DFT results

Ag3Cd (I4/mmm) by r²SCAN => phonon-limited resistivity at 300 K along the best direction in r2SCAN 2.91 μΩ cm
orthorhombic Ho4GeSi3 (#25) by r²SCAN => phonon-limited resistivity at 300 K along the best direction in r2SCAN 12.20 μΩ cm
rhombohedral La3BaSe4 (#166) by r²SCAN => phonon-limited resistivity at 300 K along the best direction in r2SCAN 33.08 μΩ cm
SmAg2Zn3 (P6/mmm) by r²SCAN => phonon-limited resistivity at 300 K along the best direction in r2SCAN 18.29 μΩ cm
monoclinic K2Sb3Te6 (#12) by r²SCAN => phonon-limited resistivity at 300 K along the best direction in r2SCAN 70.13 μΩ cm
DyIr2Si2 (I4/mmm) by r²SCAN => phonon-limited resistivity at 300 K along the best direction in r2SCAN 11.71 μΩ cm, ratio of the highest to the lowest resistivity by direction in r2SCAN 2.22, phonon-limited resistivity at 77 K by Ziman's formula in r2SCAN 2.85 μΩ cm, rise of the phonon-limited resistivity with temperature at 300 K in r2SCAN 0.380 % per K, Drude lifetime of the electrons at 300 K in r2SCAN 13.0 fs, plasma energy in r2SCAN 4.52 eV
rhombohedral Zr3HfN4 (#166) by r²SCAN => phonon-limited resistivity at 300 K along the best direction in r2SCAN 16.34 μΩ cm, ratio of the highest to the lowest resistivity by direction in r2SCAN 1.14, phonon-limited resistivity at 77 K by Ziman's formula in r2SCAN 1.81 μΩ cm, rise of the phonon-limited resistivity with temperature at 300 K in r2SCAN 0.417 % per K, Drude lifetime of the electrons at 300 K in r2SCAN 4.4 fs, plasma energy in r2SCAN 8.06 eV
monoclinic NbHf5C6 (#12) by r²SCAN => phonon-limited resistivity at 300 K along the best direction in r2SCAN 15.80 μΩ cm